Computed values

Within PBEsol ΔSCF on r²SCAN+rVV10 geometries, a surface F atom (bonded to Hf; 1.7 Å below the adsorbate-free surface's top heavy atom) beside intact adsorbed CO2 on am-HfO2 with a surface F concentration of 6.7 at./nm² (coverage 0.84 × 10¹⁴ cm⁻²) (remark: its lab check passed, but had no case like this; one small patch, and a learned potential made the glass; the surface is metastable, as it has a lower form; a bond of the surface opens) is found to have a F 1s binding energy (referenced to the vacuum level of the adsorbate-free surface, calibrated to one measured line) of 690.46 eV. Within r²SCAN ΔSCF on r²SCAN+rVV10 geometries, an F atom (bonded to Mo; F-Mo 1.83 Å; one of 2 alike) of intact adsorbed MoF6 on pristine (10-10)-oriented slab of wurtzite-phase ZnO (coverage 0.75 × 10¹⁴ cm⁻²) (remark: its lab check passed, but had no case like this; at best metastable, as a reacted form is lower; a bond of the surface opens; less sure, as electrons probably drifted into a level that the hole pulls down) is found to have a F 1s binding energy (referenced to the vacuum level of the adsorbate-free surface, calibrated to one measured line) of 690.11 eV. An F atom (bonded to La of the surface; accepting 3 H bonds from O) of reacted F2 (split into 2 × F (on La)) on hydroxylated (0001) surface of hexagonal La2O3 with 10.0 OH groups per nm² (coverage 0.83 × 10¹⁴ cm⁻²) was studied in PBEsol ΔSCF on r²SCAN+rVV10 geometries (remark: its lab check passed, but had no case like this; one of several forms of this termination; the surface is metastable, as it has a lower form; other products may be lower; a little less sure, as it converged slowly), where its F 1s binding energy (referenced to the vacuum level of the adsorbate-free surface, calibrated to one measured line) equals 686.74 eV. Within r²SCAN ΔSCF on r²SCAN+rVV10 geometries, an F atom (no bond to the surface; accepting 3 H bonds from N) of reacted HF (split into F (with no bond to the surface) and H (on N)) on GaN (10-10) face with all top gallium sites singly occupied by NH2 and all top nitrogen sites singly occupied by hydrogen (coverage 1.01 × 10¹⁴ cm⁻²) (remark: its lab check passed, but had no case like this; other products may be lower) is found to have a F 1s binding energy (referenced to the vacuum level of the adsorbate-free surface, calibrated to one measured line) of 686.79 eV. A surface F atom (bonded to Al; 0.1 Å below the adsorbate-free surface's top heavy atom; F-Al 1.66 Å; one of 4 alike) beside intact adsorbed aniline on AlN(0001) with a 3:4 ratio of adsorbed F to top-layer Al (coverage 1.00 × 10¹⁴ cm⁻²) was studied in HSE06 ΔSCF on r²SCAN+rVV10 geometries (remark: its lab check passed, but had no case like this; the slab has an unscreened polarization field; the slab's own field lowers the top's lines by roughly 0.55 eV against the substrate's; a bond of the surface opens), where its F 1s binding energy (referenced to the vacuum level of the adsorbate-free surface, calibrated to one measured line) equals 690.27 eV. An F atom (in a molecule with no bond to the surface; bonded to H; accepting 2 H bonds from O, donating an H bond to O) of intact adsorbed HF on hydroxylated α-Al2O3(0001), with 15.3 bridging OH per nm² (coverage 0.73 per nm²) was studied in r²SCAN ΔSCF on r²SCAN+rVV10 geometries (remark: its lab check passed, but had no case like this), where its F 1s binding energy (referenced to the vacuum level of the adsorbate-free surface, calibrated to one measured line) equals 689.75 eV.